First-principles data

* argutite (germanium dioxide), ruthenium hopping between interstitial positions, path: the lowest for long-range travel along one line, charge +2: r2SCAN meta-GGA (remark: not checked against measurements) migration energy barrier 2.61 eV
* gaseous NbO2Cl, name: chlorodioxoniobium: CCSD(T)//ωB97X-D3(BJ) (remark: not checked against measurements) ionisation energy (vertical) 11.22 eV, first adiabatic ionization energy 10.83 eV, vertical EA 2.22 eV, EA_adiab 2.44 eV, first VDE of the corresponding monoanion 2.52 eV
* single Ti adatom on a free monolayer of MoS2, with one top S in 16 missing, unreacted with the surface: DFT (PBEsol) (remark: the same calculation in r2SCAN+rVV10 missed its lab check) adatom adsorption energy vs. free atom, sign chosen so that positive means bound 5.94 eV
* silanol-terminated SiO2 (α-cristobalite, (101) face) with 4.9 single ≡Si–OH sites per nm², surface O atom (bonded to H and Si, and to Al of the adsorbate; donating an H bond to O; level with the adsorbate-free surface's top heavy atom) beside intact adsorbed Al(OMe)3, coverage 0.61 per nm²: r²SCAN ΔSCF on r²SCAN+rVV10 geometries (remark: its lab check passed, but had no case like this) O 1s binding energy (referenced to the vacuum level of the adsorbate-free surface, calibrated to one measured line) 540.01 eV, O 1s binding energy shift relative to the substrate peak 2.04 eV, O 1s initial-state shift vs. the substrate line 1.70 eV, final-state relaxation term in BE(O 1s) − BE(substrate O 1s) 0.34 eV
* monoclinic hafnium oxide (space group No. 14), iron atom occupying a hafnium lattice site (FeHf), charge +1, spin 5/2, about C1 symmetry, nucleus: Fe with 6 O at 1.80 to 2.21 Å, part of the defect and with the most spin: HSE06 hybrid DFT (remark: transition-metal guests' couplings missed their lab check; the orbital term is left out, and may be large) A_iso(⁵⁷Fe) -11.2 MHz, anisotropic ⁵⁷Fe hyperfine coupling constant b (A∥ = a + 2b) 2.39 MHz
* gaseous bis(N,N'-diisopropylacetamidinato)magnesium (Mg(iPr-amd)2), C atom (bonded to 3 H and C; C-C 1.51 Å; one of 2 alike), isolated molecule: RPBE ΔSCF on r²SCAN+rVV10 geometries (remark: its lab check passed, but lacked some of these elements) C 1s binding energy (referenced to the vacuum level, calibrated to one measured line) 290.35 eV, ΔEB(C 1s) relative to C bound to 4 H in CH4(g) -0.49 eV
* a free-standing (001) film of 6 cation layers cut from polar orthorhombic (Pca21) HfO2, polar axis c, 1×2 cell, with 2 × (OH⁻ added on the positive face and H⁺ added on the negative face), doped with 2 Sc for Hf and 1 O vacancy per 52 Å² cell, dopants in the middle layers: r²SCAN+rVV10 (remark: not checked against measurements) average effective coordination number of Sc 5.8, average nearest-neighbor bond length of Sc 2.131 angstrom, ⟨q_Bader⟩ of Sc 2.11 e, closest Sc···Sc contact distance 3.32 angstrom, distance from the O vacancy to the nearest Sc atom 2.03 angstrom, bond-vector change averaged over bonds far from the dopants 0.14 angstrom
* HexSH adsorbed on bare W(110), coverage 0.88 per nm², reacted: split into C6H13S (on W) and H (on W), 1 S-H bond opened: vdW-DF2 (remark: the same calculation in r2SCAN+rVV10 missed its lab check; other products may be lower) reactive chemisorption energy, gas-phase reference (negative = exothermic) -2.64 eV
* amorphous 10:1:1 indium-gallium-zinc oxide, O atom (neighbours Ga at 1.88 Å (which has 3 O), In at 2.10 Å (5 O), In at 2.14 Å (5 O); 2.59 Å from the defect) at an O vacancy holding one H (charge -1; as H on metal; the missing O was bonded to 3 In; nearest metals Ga at 1.6 Å, In at 2.1 Å, In at 2.1 Å, In at 2.2 Å and In at 3.9 Å): LAK ΔSCF on r²SCAN geometries (remark: not checked against measurements; a learned potential made the glass; it may ionize in a larger cell; metals trap two of the electrons, and in HSE06 such forms are almost never as stable as charge +1; without the cell's charged background, about 0.2 eV higher per unit of positive charge) O 1s binding energy relative to the average for oxygen in the defect-free film -0.42 eV
* a-Al2O3/a-SiO2 stack, O atom (bonded to 1 Si at 1.59 Å and 1 Al at 1.78 Å with an angle of 132°; 2.7 Å from the defect's centre; 1.3 Å into the amorphous SiO2 from the interface) at an O vacancy (charge 0; 1.2 Å into the amorphous Al2O3 from the interface) in a stack: r²SCAN ΔSCF on HSE06 geometries (remark: atoms' shifts narrowly missed their lab check; one small model of the interface; includes this model's interface dipole) core-level shift (CLS) of O 1s from its mean binding energy inside the pristine (defect-free) amorphous Al2O3 -1.12 eV
* amorphous 1:3:2 indium-gallium-zinc oxide, O atom (bonded to 1 In, 2 Ga and 1 Zn; to 2 Ga and 1 Zn without the defect; 2.41 Å from the defect) at an O vacancy holding one H (charge -1; as H on metal; the missing O was bonded to 2 In, 1 Ga and 1 Zn; nearest metals In at 2.0 Å, In at 2.2 Å, Ga at 2.2 Å, Zn at 2.3 Å and Ga at 3.5 Å): LAK on r²SCAN geometries (remark: such values missed their lab check; a learned potential made the glass; metals trap two of the electrons, and in HSE06 such forms are almost never as stable as charge +1) electric quadrupole coupling constant C_Q of the O-17 nucleus -2.97 MHz
* reaction Al(CH3CH(CH2)CH3)2(hfac)* → Al(CH3CH(CH2)CH3)2* + hfac* on Al-terminated θ-CuAl2(001), hfac: hexafluoroacetylacetonate: RPBE//rev-vdW-DF2 (remark: this method puts whole depositions too far uphill; the surface itself rearranges) reaction energy with each species adsorbed separately 0.04 eV
* germanium, substitutional carbon impurity complexed with a hydrogen interstitial (C_Ge–H_i), net spin 1 μB at charge 0 and 0 μB at charge -1, in a metastable form at charge 0: r²SCAN + one-dimensional multiphonon theory with HSE06 coupling (remark: it has rearranged away from the named sites; one charge would lose its carrier to a band; the carrier changes its orbital on the way; depends on the cell's size; from an extrapolated curve; such values missed their lab check badly, and real capture can be far faster) σn(T = 300 K) for direct multiphonon capture of an electron at a defect of charge 0 4.6e-15 cm²
* a-InGaZnO4 at a low density of 4.75 g/cm³, O atom (bonded to 1 In, 1 Ga and 1 Zn; 2.45 Å from the defect) at interstitial H (charge -1; as H on metal; nearest metals Ga at 1.6 Å, In at 2.3 Å, Zn at 2.7 Å, Ga at 3.0 Å and Ga at 3.0 Å): HSE06 on r²SCAN geometries (remark: such values missed their lab check; a learned potential made the glass; usually not the lowest form at this charge; includes a lasting rearrangement of the glass) electric quadrupole coupling constant C_Q of the O-17 nucleus 6.38 MHz
* amorphous Al2O3 surface bearing 7.2 OH groups per nm², reaction [C5HF6O2]* + MoCl5 → Cl* + [C5HF6O2]MoCl4 at a full inhibitor layer of hexafluoroacetylacetone (enol) (bound by Hhfac + OH* → C5HO2F6* + H2O; 2.7 per nm²), less one molecule per cell,, 1.11 nm² cell: HSE06-D3(BJ)//r²SCAN+rVV10 (remark: not checked against measurements; from a constrained structure, not a true saddle; one patch of a glass that a learned potential made; the slab has a lower form; the true top may be higher) ΔETS (vs. separated reactants) 0.67 eV, activation energy Ea referenced to the adsorbed state 1.52 eV
* gas-phase dissociative ionization e⁻ + SiMe2(NEtMe) → SiMe(NEtMe) + CH3⁺ + 2 e⁻: r²SCAN-D4//ωB97X-D3(BJ) (remark: not checked against measurements) thermochemical threshold Eth(0 K) 12.27 eV
* single Al adatom at a square-microfacet (A-type) step on the Cu(111) surface: transition-state theory on r²SCAN+rVV10 (remark: this method missed its lab check on barriers; the prefactor is assumed, and may be tenfold off) kex,down per path (T = 25 °C) 8e+09 s⁻¹, kex,down per path (T = 100 °C) 2.6e+10 s⁻¹, kex,down per path (T = 250 °C) 9.8e+10 s⁻¹
* wurtzite-type GaN(0001) capacitor with N-terminated HfN(111) electrodes at zero bias, 8 cation planes thick, rock-salt HfN strained to fit the film, abrupt single-domain model: PBEsol on r²SCAN+rVV10 geometries (remark: the same calculation in r2SCAN+rVV10 missed its lab check; an electrode reconstructed; sensitive to the k-mesh; a band edge is near the Fermi level in r2SCAN+rVV10, so carriers may spill into the film; includes any change in the interface's bonding) change in electron Schottky barrier height on polarization reversal (P away from minus toward the electrode) -0.30 eV
* manganese-containing Σ = 3 (111)[1-10] symmetrical tilt (coherent twin) boundary in face-centred cubic Rh, 1.33 solute atoms per nm²: r2SCAN meta-GGA (remark: this method missed its lab check) impurity segregation energy at its preferred segregation site, relative to its preferred site in bulk rhodium (negative if bound) -0.07 eV
* Cu substituting for W at the (211) twin boundary in C11b WSi2, one solute atom per 0.85 nm²: DFT (PBEsol) (remark: not checked against measurements) E_seg at the most stable segregation site, relative to a substitutional site in bulk WSi2 (negative if bound) -0.94 eV
* amorphous 5:1:3 indium-gallium-zinc oxide, O atom (neighbours Ga at 1.86 Å (which has 5 O), Zn at 2.01 Å (4 O), In at 2.19 Å (6 O), In at 2.52 Å (6 O); 2.33 Å from the defect) at interstitial H (charge 0; as H on metal; nearest metals Zn at 1.8 Å, In at 2.0 Å, In at 2.7 Å, Zn at 2.9 Å and Zn at 3.6 Å): r2SCAN meta-GGA (remark: a learned potential made the glass; the structure isn't a minimum in HSE06; this form is never the stable one in HSE06) spin-up minus spin-down s-electron count in the atomic PAW sphere 0.004 electrons, p component of the local spin magnetization in the PAW sphere 0.086 electrons
* gas-phase reaction RuCp2 + HF → RuCpF + CpH: ωB97M(2)//PBE0-D3(BJ) (remark: not checked against measurements; the saddle lies below the separated products; the barrier from the reactants' complex may be much higher) one-step enthalpic barrier at 298 K, measured from the isolated reactants 193.5 kJ/mol
* pristine Ir(111), surface Ir atom (bonded to H and 9 Ir; level with the adsorbate-free surface's top heavy atom; one of 3 alike) beside reacted B2H6 (split into B2H3 (on Ir) and 3 × H (on Ir)), coverage 0.98 per nm²: r²SCAN ΔSCF on r²SCAN+rVV10 geometries (remark: its lab check passed, but had no case like this; other products may be lower) binding energy of the Ir 4f7/2 photoemission line (zero at the Fermi level, calibrated using one measured line) 60.31 eV, Ir 4f7/2 binding energy shift relative to the substrate peak -0.50 eV, Ir 4f7/2 initial-state shift vs. the substrate line -0.52 eV, final-state relaxation term in BE(Ir 4f7/2) − BE(substrate Ir 4f7/2) 0.02 eV
* the gas-phase dissociative electron attachment e⁻ + AsF → As + F⁻: ωB97M-V//ωB97X-D3(BJ) (remark: not checked against measurements) thermochemical threshold Eth(0 K) 0.90 eV